We ran r2SCAN meta-GGA on PdPt₂SbTe (P2₁/m) (constrained to the PdPt₂AsTe lattice) (remark: doubtful: the cells may differ in a second way, such as a distortion that only some of them made, so their differences needn't come from the stated change) and found that its near-Fermi-level density of states (DOS, window half-width ≈ 0.2 eV) is 0.366 states/eV per atom. When C16H4I4N4 (P-1) is calculated with MVS (remark: doubtful), the average electron effective mass is 4.72 m_e. When YSc₄Mn₅ (P4/mmm) is calculated with r2SCAN meta-GGA, the near-Fermi-level density of states (DOS, window half-width ≈ 0.2 eV) is 1.198 states/eV per atom, the spin polarisation near the Fermi level is -58.69 % and the largest atomic spin magnetic moment is 3.554 Bohr magnetons. When ordered Bi₄Se₀.₅S₂.₅ (C2/m) is calculated with rev-vdW-DF2, the formation energy from the elements is -0.31 eV per atom. We ran r2SCAN meta-GGA on SnGe₂SiS₈ (P4̄) and found that its cell volume per atom is 24.8 Å³ per atom. When InCrFBrCl (Pmm2) (AFM stacking of FM (001) layers) is calculated with SOGGA, the net magnetic moment μ is 0.01 μB/atom. When Hf₃IrAu₂Al₃ (P6̄2m) is calculated with MS0, the formation energy from the elements is -0.88 eV per atom. When LaPdZn (Pnma) (uniaxial strain ε = -2% along [001]) is calculated with BEEF-vdW, the calculated band gap Eg is 0.00 eV.